{"formula": "beta-Ga2O3", "sg": "C2/m", "case": "Fe on Ga's site next to S on O's site, charge +2, spin 5/2, on the O site with 3 Ga at a mean 1.91 Å and the Ga site with 6 O at a mean 2.00 Å, about C1 symmetry, nucleus: S with 1 O at 1.67 Å, 2 Ga at 2.25 to 2.37 Å and 1 Fe at 2.63 Å, part of the defect, 2.63 Å from the atom with the most spin", "xc": "HSE06", "e²Qq/h of ³³S [MHz]": -55.0, "quadrupole asymmetry parameter": 0.23, "atomic spin population (Voronoi partitioning) [electrons]": 0.051, "s-orbital spin population in the atom's PAW sphere [electrons]": 0.012, "p-projected spin magnetization within the atom's PAW sphere [electrons]": 0.032, "atomic d spin population ρ_d (PAW sphere) [electrons]": -0.001}
{"formula": "monoclinic HfO2", "sg": "P21/c", "case": "complex of sulfur incorporated on the oxygen sublattice and magnesium incorporated on the hafnium sublattice, charge -1, spin 1/2, on the O site with 3 Hf at a mean 2.08 Å, about C1 symmetry, nucleus: S with 1 O at 2.31 Å, 1 Mg at 2.36 Å and 3 Hf at 2.47 to 2.88 Å, part of the defect and with the most spin", "xc": "DD-PBE0 on HSE06 geometries", "remark": "this charge is never the stable one", "e²Qq/h of ³³S [MHz]": -33.6, "atomic spin population (Voronoi partitioning) [electrons]": 0.487}
{"formula": "diamond cubic Si", "sg": "Fd-3m", "case": "Au on Si's site next to S on Si's site, charge +1, spin 1, about C3v symmetry, nucleus: S with 3 Si at 2.32 Å and 1 Au at 2.71 Å, part of the defect, 2.71 Å from the atom with the most spin", "xc": "r2SCAN on HSE06 geometries", "remark": "the ground state is unsure", "e²Qq/h of ³³S [MHz]": 19.4, "atomic spin population (Voronoi partitioning) [electrons]": 0.020}
{"formula": "C", "sg": "Fd-3m", "case": "Mg on C's site next to S on C's site, charge -1, spin 1/2, about Cs symmetry, nucleus: S with 3 C at 1.71 to 1.84 Å and 1 Mg at 2.12 Å, part of the defect and with the most spin", "xc": "r2SCAN on HSE06 geometries", "remark": "this charge is never the stable one; probably depends on the cell's size; the sign means little, as η is near 1", "e²Qq/h of ³³S [MHz]": -22.5}
{"formula": "ZnO", "case": "complex of sulfur incorporated on the oxygen sublattice and copper incorporated on the zinc sublattice, charge +1, spin 1, about Cs symmetry, nucleus: S with 1 Cu at 2.24 Å and 3 Zn at 2.29 Å, part of the defect, 2.24 Å from the atom with the most spin", "xc": "HSE06", "e²Qq/h of ³³S [MHz]": -25.1, "quadrupole asymmetry parameter": 0.04, "atomic spin population (Voronoi partitioning) [electrons]": 0.381, "s-orbital spin population in the atom's PAW sphere [electrons]": 0.012, "p-projected spin magnetization within the atom's PAW sphere [electrons]": 0.257, "atomic d spin population ρ_d (PAW sphere) [electrons]": -0.002}
{"formula": "InP", "case": "complex of sulfur incorporated on the phosphorus sublattice and oxygen incorporated on the phosphorus sublattice, charge +1, spin 1/2, about Cs symmetry, nucleus: S with 4 In at 2.63 to 2.72 Å, part of the defect, 2.72 Å from the atom with the most spin", "xc": "PBEsol on HSE06 geometries", "remark": "this charge is never the stable one", "e²Qq/h of ³³S [MHz]": 2.51, "atomic spin population (Voronoi partitioning) [electrons]": 0.026}
{"formula": "monoclinic ZrO2", "sg": "P21/c", "case": "S on O's site, charge +3, spin 1/2, on the O site with 3 Zr at a mean 2.09 Å, about C1 symmetry, nucleus: S with 1 O at 1.64 Å and 4 Zr at 2.52 to 3.09 Å, part of the defect and with the most spin", "xc": "HSE06", "remark": "this charge is never the stable one; the sign means little, as η is near 1", "e²Qq/h of ³³S [MHz]": 45.3, "quadrupole asymmetry parameter": 0.95}
{"formula": "α-quartz SiO2", "sg": "P3221", "case": "S on O's site next to a vacancy of O, charge -1, spin 1/2, about C1 symmetry, nucleus: S with 2 Si at 2.07 to 2.15 Å, part of the defect, 2.15 Å from the atom with the most spin", "xc": "DD-PBE0 on HSE06 geometries", "remark": "a lower, rearranged state exists", "e²Qq/h of ³³S [MHz]": -21.3, "atomic spin population (Voronoi partitioning) [electrons]": 0.027}